LiCrTc2O6 (02-21) surface (space group R3, No. 146); r2SCAN+U (remark: may be polar); surface energy: 1.80 J/m^2
SrCu2Ni2F12 (110) surface (space group Pn-3, No. 201); r2SCAN+U (remark: may be polar); surface energy: 0.88 J/m^2
AlW3N5 (021) surface (space group Pmn21, No. 31); DFT-r2SCAN; surface energy: 2.53 J/m^2
Sr2Pb2MnFeTaWO12 (001) surface (space group Cc, No. 9); DFT-r2SCAN (remark: perhaps lowered by a distortion); surface energy: 0.84 J/m^2
CsZr3F13 (01-15) surface (space group R-3m, No. 166); r2SCAN+rVV10; surface energy: 0.36 J/m^2
Ti3Sn (111) surface (space group Pm-3n, No. 223); DFT-r2SCAN; surface energy: 1.84 J/m^2
NaCu2VO4 (space group I-42m), (001) surface; r2SCAN+U+rVV10 (remark: may be polar); surface energy: 1.39 J/m^2
CuFe3O6 (space group Ia-3), (110) surface; r2SCAN+U (remark: may be polar); surface energy: 1.23 J/m^2